First-principles data

formula & theory & remark & result \\
\hline
single Mo atom on freestanding 1H-MoS2 monolayer with an S divacancy formed by removing the top and bottom S atoms of one column & HSE06+rVV10 on r2SCAN+rVV10 geometries & not checked against measurements; assumes that the spin changes freely & ΔE‡ for passage through the sheet, relative to the landing site 2.62 eV \\
single Ru atom on freestanding 1H-WS2 monolayer with an S divacancy formed by removing the top and bottom S atoms of one column & RPBE on r2SCAN+rVV10 geometries & not checked against measurements; the saddle is unconfirmed & ΔE‡ for passage through the sheet, relative to the landing site 3.70 eV \\
single W atom on free-standing 1L 1H-MoS2 with one S vacancy in the upper face at ε = +2% (biaxial tension) & r2SCAN+rVV10 & not checked against measurements & crossing barrier from the upper face to the lower face, with the landed adatom as initial state 2.29 eV; crossing barrier from the lower face to the upper face, with the landed adatom as initial state 1.98 eV; through-plane migration barrier across the sheet from the deepest site 2.41 eV \\
single K atom on freestanding 1H-MoS2 monolayer with one S vacancy in the top S layer & r2SCAN+rVV10 & not checked against measurements & crossing barrier from the upper face to the lower face, with the landed adatom as initial state 10.03 eV; crossing barrier from the lower face to the upper face, with the landed adatom as initial state 9.71 eV \\
1T-HfS2 monolayer, free-standing, with adjacent upper-face and lower-face S vacancies at minimum separation and one Rh atom & r2SCAN+rVV10 & not checked against measurements; leaving the opening costs more & ΔE‡ for passage through the sheet, relative to the landing site 1.79 eV \\
one Cr atom on freestanding single-layer h-BN with an isolated N monovacancy & r2SCAN+rVV10 & not checked against measurements & crossing barrier from the upper face to the lower face, with the landed adatom as initial state 2.58 eV; crossing barrier from the lower face to the upper face, with the landed adatom as initial state 2.58 eV \\
single Ca atom on freestanding pristine monolayer GaSe & RPBE on r2SCAN+rVV10 geometries & not checked against measurements & ΔE‡ for passage through the sheet, relative to the landing site 1.81 eV \\
Ta single atom + 21.8° 5/7 tilt GB (N-N bonds) in free-standing h-BN monolayer & RPBE on r2SCAN+rVV10 geometries & not checked against measurements; a trap on the path costs more to leave; from below, a trap on the path costs more to leave & crossing barrier from the upper face to the lower face, with the landed adatom as initial state 1.02 eV; crossing barrier from the lower face to the upper face, with the landed adatom as initial state 1.37 eV \\
single K atom on freestanding 1H-WS2 monolayer with an S divacancy formed by removing the top and bottom S atoms of one column & r2SCAN+rVV10 & not checked against measurements & ΔE‡ for passage through the sheet, relative to the landing site 9.23 eV \\
Fe single atom + 21.8° 5/7 tilt GB (B-B bonds) in free-standing h-BN monolayer & RPBE on r2SCAN+rVV10 geometries & not checked against measurements; assumes that the spin changes freely & crossing barrier from the upper face to the lower face, with the landed adatom as initial state 1.49 eV; crossing barrier from the lower face to the upper face, with the landed adatom as initial state 1.09 eV \\
one Pd atom on free-standing graphene with a single C vacancy, at 6% biaxial tension & rev-vdW-DF2 on r2SCAN+rVV10 geometries & not checked against measurements; leaving the opening costs more & ΔE‡ for passage through the sheet, relative to the landing site 1.23 eV \\
single Hf atom on freestanding graphene with a double vacancy & rev-vdW-DF2 on r2SCAN+rVV10 geometries & not checked against measurements; leaving the opening costs more & ΔE‡ for passage through the sheet, relative to the landing site 2.13 eV \\
one Ca atom on free-standing graphene with a six-atom hole (one ring) whose 6 rim atoms each carry one H & r2SCAN+rVV10 & not checked against measurements & ΔE‡ for passage through the sheet, relative to the landing site 1.43 eV \\
1T-PtSe2 monolayer, free-standing, with adjacent upper-face and lower-face Se vacancies at minimum separation and one In atom & HSE06+rVV10 on r2SCAN+rVV10 geometries & not checked against measurements; may not be converged; a trap on the path costs more to leave; leaving the opening costs more & ΔE‡ for passage through the sheet, relative to the landing site 0.59 eV \\
one Mo atom on free-standing monolayer 1T-HfSe2 with one Se vacancy in the upper face & HSE06+rVV10 on r2SCAN+rVV10 geometries & not checked against measurements & crossing barrier from the upper face to the lower face, with the landed adatom as initial state 1.66 eV; crossing barrier from the lower face to the upper face, with the landed adatom as initial state 1.91 eV \\
Pb adatom on free-standing tetravacancy graphene (missing one C and its 3 nearest neighbours) & HSE06+rVV10 on r2SCAN+rVV10 geometries & not checked against measurements & ΔE‡ for passage through the sheet, relative to the landing site 2.31 eV \\
lone lithium adatom on suspended monolayer 1H-WSe2 with one W and three of its coordinating Se atoms missing, cut from the upper surface & RPBE on r2SCAN+rVV10 geometries & not checked against measurements; leaving the opening costs more & crossing barrier from the upper face to the lower face, with the landed adatom as initial state 0.17 eV; crossing barrier from the lower face to the upper face, with the landed adatom as initial state 0.06 eV \\
single Pd atom on free-standing 1L 1H-MoS2 with one S vacancy in the upper face at ε = +4% (biaxial tension) & rev-vdW-DF2 on r2SCAN+rVV10 geometries & not checked against measurements; from below, a trap on the path costs more to leave & crossing barrier from the upper face to the lower face, with the landed adatom as initial state 4.03 eV; crossing barrier from the lower face to the upper face, with the landed adatom as initial state 2.12 eV \\
one Cu atom on free-standing pristine monolayer 1T-TiS2 & r2SCAN+rVV10 & not checked against measurements & ΔE‡ for passage through the sheet, relative to the landing site 2.10 eV \\
lone aluminum adatom on suspended monolayer 1H-MoS2 with one Mo and three of its coordinating S atoms missing, cut from the upper surface & rev-vdW-DF2 on r2SCAN+rVV10 geometries & not checked against measurements; the top is a crossing of two electronic states; leaving the opening costs more & crossing barrier from the upper face to the lower face, with the landed adatom as initial state 0.45 eV \\
one potassium atom on an unsupported, defect-free hexagonal bilayer of SiO2 & HSE06+rVV10 on r2SCAN+rVV10 geometries & not checked against measurements & ΔE‡ for passage through the sheet, relative to the landing site 1.14 eV \\
single W atom on free-standing graphene with a six-atom vacancy (one ring removed) whose 6 edge atoms are substituted by N & r2SCAN+rVV10 & not checked against measurements; the atom falls into the opening, which then holds it; leaving the opening costs more & ΔE‡ for passage through the sheet, relative to the landing site 0.00 eV \\
one Pd atom on a free-standing 1H-MoSe2 sheet with an O impurity on one Se site of the upper surface & r2SCAN+rVV10 & not checked against measurements & crossing barrier from the upper face to the lower face, with the landed adatom as initial state 3.06 eV; crossing barrier from the lower face to the upper face, with the landed adatom as initial state 3.29 eV \\
single Cd adatom on a free-standing pristine 1T-PtSe2 monolayer & r2SCAN+rVV10 & not checked against measurements & ΔE‡ for passage through the sheet, relative to the landing site 2.11 eV \\
single Mn atom on freestanding 1H-TaS2 monolayer with one S vacancy in the top S layer & r2SCAN+rVV10 on rev-vdW-DF2 geometries & not checked against measurements; assumes that the spin changes freely; noisy, as this method makes the sheet falsely magnetic & crossing barrier from the upper face to the lower face, with the landed adatom as initial state 2.96 eV; crossing barrier from the lower face to the upper face, with the landed adatom as initial state 2.98 eV \\
one Ru atom on a free-standing pristine TaS2 monolayer with the trigonal prismatic 1H structure & r2SCAN+rVV10 on rev-vdW-DF2 geometries & not checked against measurements; a trap on the path costs more to leave; noisy, as this method makes the sheet falsely magnetic & ΔE‡ for passage through the sheet, relative to the landing site 2.41 eV \\
free-standing monolayer 1H-MoS2 with a 21.8°, Mo-Mo-bonded 5-7 tilt boundary and one adsorbed Na atom & r2SCAN+rVV10 & not checked against measurements & ΔE‡ for passage through the sheet, relative to the landing site 4.71 eV \\
one Rh atom on free-standing monolayer 1H-MoS2 with a vacancy of one Mo and three of its S neighbours (cut from the upper face) & RPBE on r2SCAN+rVV10 geometries & not checked against measurements; the top is a crossing of two electronic states; assumes that the spin changes freely; leaving the opening costs more & crossing barrier from the upper face to the lower face, with the landed adatom as initial state 0.09 eV; crossing barrier from the lower face to the upper face, with the landed adatom as initial state 0.03 eV \\
one Nb atom on free-standing monolayer h-BN with a single N vacancy & HSE06+rVV10 on r2SCAN+rVV10 geometries & not checked against measurements; a trap on the path costs more to leave & crossing barrier from the upper face to the lower face, with the landed adatom as initial state 2.86 eV; crossing barrier from the lower face to the upper face, with the landed adatom as initial state 2.85 eV \\
lone Mn atom on a one-layer-thick, defect-free h-BN membrane without a substrate & HSE06+rVV10 on r2SCAN+rVV10 geometries & not checked against measurements; assumes that the spin changes freely & ΔE‡ for passage through the sheet, relative to the landing site 7.31 eV \\
Sn/1H-MoS2 free-standing monolayer with a four-S vacancy cluster made of two adjacent empty columns (one Sn atom) & rev-vdW-DF2 on r2SCAN+rVV10 geometries & not checked against measurements & ΔE‡ for passage through the sheet, relative to the landing site 2.60 eV \\
one Pb atom on a free-standing pristine TaS2 monolayer with the trigonal prismatic 1H structure & RPBE on rev-vdW-DF2 geometries & not checked against measurements & ΔE‡ for passage through the sheet, relative to the landing site 6.47 eV \\